First-principles data

r²SCAN predicts that an added chlorine atom in amorphous Ta₄N₅ (in one cell, at the highest saddle of the easiest endless path, with nearby atoms Ta 2.47, N 2.53, N 2.55, Ta 2.55, N 2.58, Ta 2.60, Ta 2.78, N 2.81, Ta 2.81, Ta 2.96 Å away) (remark: a learned potential made the glass; no mode is imaginary here, as the unstable one also moves the host) has a vibrational frequency of Cl in the fixed host (lowest of three modes) of 164 cm⁻¹, a vibrational frequency of Cl in the fixed host (middle of three modes) of 318 cm⁻¹ and a vibrational frequency of Cl in the fixed host (highest of three modes) of 347 cm⁻¹.